Mg6SeTe5 (Cmmm) | DFT (PBEsol) | electron effective mass: 0.22 electron masses
monoclinic magnesium zinc selenide MgZnSe2 (No. 8), uniaxial ε_[001] = +2.4%, ε_⊥ = 0 | GLLB-SC | electron effective mass: 0.18 electron masses
hexagonal Ge2Sb2Te5 | rev-vdW-DF2 (remark: doubtful: the gap is so narrow that the bands may be inverted) | electron effective mass: 0.11 electron masses
monoclinic Sn2SSe3 (No. 10), +1.2% biaxial strain parallel to (001) | optB88-vdW | electron effective mass: 0.29 electron masses
orthorhombic strontium lead tin oxide SrPbSn2O6 (No. 25) | DFT (PBEsol) | electron effective mass: 0.25 electron masses
orthorhombic GeSi5 (No. 51), uniaxial ε_[010] = -2.4%, ε_⊥ = 0 | GFN1-xTB (tight binding) (remark: doubtful: the gap is so narrow that the bands may be inverted) | electron effective mass: 0.34 electron masses
W2SSe3 (P3m1) | GFN1-xTB (tight binding) | electron effective mass: 0.61 electron masses
24R-SiC | vdW-DF | electron effective mass: 0.48 electron masses; vs experiment: SiC (α, wurtzite, P63mc): electron mass 0.6 m_e
monoclinic LuScSi2O7 (No. 5), +3.6% biaxial strain parallel to (100) | optB88-vdW | electron effective mass: 2.60 electron masses
CaZn2P2 (P-3m1), +1% biaxial strain in the (0001) plane | PBEsol+D3(BJ) | electron effective mass: 0.32 electron masses
Sr2HfTiO6 (Amm2), -1.6% biaxial strain in the (010) plane | DFT (PBE) | electron effective mass: 1.55 electron masses
tetragonal CaCl2, at p = 3 GPa | DFT (r2SCAN) | electron effective mass: 0.84 electron masses
tetragonal indium aluminum arsenide In2Al5As7 (No. 119) | DFT (PBEsol) | electron effective mass: 0.08 electron masses
trigonal ScGe2SbTe5 (No. 156) | rev-vdW-DF2 (remark: doubtful: the k-points may have missed a band edge, or a crossing of bands) | electron effective mass: 0.58 electron masses
Ba3HfZr2O9 (P4/mmm) | DFT (PBE) | electron effective mass: 0.51 electron masses
tetragonal cadmium tin oxide CdSnO2 (No. 129), at p = 2 GPa | GLLB-SC | electron effective mass: 0.55 electron masses
orthorhombic sodium lanthanum titanium oxide NaLaTi2O6 (No. 25), at p = 7.5 GPa | DFT (PBE) (remark: doubtful) | electron effective mass: 0.56 electron masses
orthorhombic strontium lead zirconium oxide SrPbZr2O6 (No. 25) | DFT (PBE) | electron effective mass: 0.66 electron masses
Ge3Si3N8 (Pm), +3% shear strain between [100] and [010] | DFT-LDA | electron effective mass: 0.39 electron masses
monoclinic lutetium tantalum oxide LuTa3O9 (No. 11), under biaxial strain of -2.25% in the (100) plane, other dimensions fixed | DFT (r2SCAN) (remark: doubtful) | electron effective mass: 1.67 electron masses
GeSi5N8 (Pm), +2.4% biaxial strain in the (010) plane, other dimensions held | GFN1-xTB (tight binding) | electron effective mass: 0.90 electron masses
monoclinic SnGe3TeSe3 (No. 6), +1.6% biaxial strain parallel to (001) | DFT-LDA | electron effective mass: 0.23 electron masses
monoclinic W2Mo2S3Se5 (No. 8) | PBE+D3(BJ) (remark: doubtful) | electron effective mass: 0.52 electron masses
rhombohedral magnesium cadmium zinc sulfide MgCd2Zn2S5 (No. 160), at p = 6 GPa | WC | electron effective mass: 0.18 electron masses
monoclinic Be3Zn3S4Se2 (No. 8) | DFT (PBEsol) | electron effective mass: 0.21 electron masses
trigonal Ge2Si (No. 156), +1.5% strain applied along the [11-20] axis | DFT (PBE) (remark: doubtful) | electron effective mass: 0.29 electron masses
orthorhombic barium calcium zirconium oxide BaCaZr2O6 (No. 38) | DFT (PBE) | electron effective mass: 0.82 electron masses
α-quartz SiO2, at p = 6 GPa | DFT (PBE) | electron effective mass: 0.48 electron masses; vs experiment: SiO2 (amorphous): electron mass 0.5 m_e (film, tunnelling effective mass, thermally grown thin oxide, Fowler-Nordheim tunnelling)
Ba2TiSnO6 (Pmm2), +2.4% biaxial strain in the (100) plane | DFT (PBE) | electron effective mass: 0.34 electron masses
monoclinic cadmium mercury zinc sulfide Cd3HgZnS5 (No. 8) | DFT (PBE) | electron effective mass: 0.11 electron masses
In4SeS3 (P1), -1.5% biaxial strain in the (001) plane | PBE+D3(BJ) | electron effective mass: 0.25 electron masses
rhombohedral Ag2TaAsO6 (No. 148) | DFT (r2SCAN) | electron effective mass: 0.46 electron masses